{"formula": "Pd4Al3", "sg": "Immm", "xc": "DFT (PBEsol)", "heat of formation [eV per atom]": -0.7}
{"formula": "BeZnSnSiP4", "sg": "I-4", "xc": "DFT (PBEsol)", "heat of formation [eV per atom]": -0.3}
{"formula": "Ga2PSb", "sg": "R3m", "xc": "r2SCAN+SOC", "heat of formation [eV per atom]": -0.3}
{"formula": "VFe4AlSi2", "sg": "R-3m", "xc": "DFT (LDA)", "remark": "doubtful: it includes the strain energy of another functional's geometry", "heat of formation [eV per atom]": -0.7}